Crystal	Symmetry	Method	Remark	Bulk modulus [GPa]
Ni6Al5Ge	Cmmm	MACE-MPA-0 (machine-learned potential)	-	166
TaWCo9Cu	R3m	DFT-r2SCAN	-	234
Lu9ZnGa2	Cmmm	SevenNet-0 (machine-learned potential)	doubtful: it relaxed to a cell whose proportions differ from the given one's by over 8%	57
RhNi6Cu5	Immm	SevenNet-l3i5 (machine-learned potential)	-	173
Ba2SrAlO	P4/mmm	MACE-MPA-0 (machine-learned potential)	-	35
NbSnPt2S8	P2/m	r²SCAN+rVV10	-	44
CsInSe3	Cc	PET-OMAD-S (machine-learned potential)	-	11
Na2HgSiS3Se	Cm	DFT-PBEsol	-	33
ScZn3AlO6	R3m	SevenNet-0 (machine-learned potential)	-	153
Mg2Pt9Au	P4/mmm	DFT-PBEsol	-	227
HgCu3S3Te	P3m1	MACE-MPA-0 (machine-learned potential)	-	59
Co4CdIn3	P4/mmm	DFT-r2SCAN	-	149
Cd5SeTe4	I-4m2	Stillinger-Weber (force field)	-	45
WMo5N3	P3m1	DFT-HSE06	-	357
Y2S2Se	C2	MACE-MPA-0+D3(BJ) (machine-learned potential)	-	45
GdSiO	C2/m	DFT-r2SCAN	-	109